Simulation summary

formula & symmetry & theory & net magnetization [Bohr magnetons per atom] \\
\hline
AcRhN (actinium rhodium nitride) & P4_2/mmc & DFT-r2SCAN & 0.00 \\